monoclinic InTa4 in #12, (100) facet, 6.8 Å thick film
functional: r2SCAN+SOC
remark: doubtful: the cells may differ in a second way, such as a distortion that only some of them made, so their differences needn't come from the stated change
density of states N(E) averaged over approximately EF ± 0.2 eV: 1.374 states/eV per atom

tetragonal C4Nb4Ti in #87
functional: PBEsol
density of states N(E) averaged over approximately EF ± 0.2 eV: 0.488 states/eV per atom
polycrystalline shear modulus in the Voigt-Reuss-Hill approximation: 156.3 GPa
E_VRH: 386.0 GPa
elastic stiffness coefficient c11: 448.8 GPa
elastic stiffness coefficient c12: 123.5 GPa
elastic stiffness coefficient c13: 123.5 GPa